Computed values

SevenNet-l3i5 (machine-learned potential) gives Fe substituting for Cu (site 3 of 3) in Mg3IrCu2 (P-3m1) (1 in 12) a substitution energy E_sub of 0.89 eV.
HSE06 predicts that La substituting for Ba in Ba2SrHf2O7 (I4/mmm) (1 in 4) (remark: doubtful: it includes the strain energy of another functional's geometry) has a substitution energy E_sub of 1.11 eV.
PBEsol predicts that substitutional selenium on the sulfur site (Se_S) in Zr₅Pb₃S (P6₃/mcm) (1/4 substitution) has a substitution energy E_sub of 0.90 eV.
r2SCAN gives substitutional tellurium on the sulfur site (Te_S) (site 1 of 5) in 15R-ZnS (R3m) (1/15 substitution) a substitution energy E_sub of 1.33 eV.
MS0 predicts that Na substituting for Ba (site 2 of 3) in Ba4Ta2O9 (P63/m) (1 in 8) (remark: doubtful: it includes the strain energy of another functional's geometry) has a substitution energy E_sub of 3.85 eV.
PET-OMat-S (machine-learned potential) gives substitutional antimony on the tellurium site (Sb_Te) (next to 2 In, 1 La and 3 Sr) in Sr₂LaInTe₄ (P2/m) (1/16 substitution) a substitution energy E_sub of 1.61 eV.
SCAN+rVV10 gives substitutional aluminum on the zinc site (Al_Zn) in Cd₂ZnSSe₂ (P3m1) (1/4 substitution) (remark: doubtful: it includes the strain energy of another functional's geometry) a substitution energy E_sub of 0.56 eV.
r2SCAN gives substitutional titanium on the hafnium site (Ti_Hf) in HfFeZn₄ (F4̄3m) (1/4 substitution) (remark: doubtful: a missing or small moment may come from starting with too little spin, or none) a substitution energy E_sub of 0.36 eV.